First-principles data

Formula & Space group & Case & Functional & N(E) within ~0.2 eV of EF [states/eV per atom] \\
\hline
hexagonal NbP(11-20) & P-6m2, No. 187 & d_slab = 6.6 Å & PBEsol+SOC & 0.671 \\